Q: What does r²SCAN give for a neutral La vacancy in a sheet of LaTlI (24-atom cell) (remark: doubtful)?
A: The net spin moment of the cell is 0.998 μB and the largest spin moment on one atom is 0.121 μB.

Q: What does r²SCAN give for a neutral arsenic-on-phosphorus antisite (next to 1 Al and 3 Ga) in monoclinic Ga5Al3P2As6 (space group Pm, No. 6) (vs. pure elements, 32 atoms/cell)?
A: The formation energy is 0.14 eV.